CoAg4Al3 [Pmm2, #25], Pd_Co, site fraction 1/4
functional: BEEF-vdW
remark: doubtful: it includes the strain energy of another functional's geometry
substitutional energy: -1.3 eV

Sr4Zn2SbP3 [Cm, #8]
functional: DFT-HSE06
avg. distance from Sb to its 2 NNs: 2.750 Å
avg. distance from P to its 2 NNs: 2.492 Å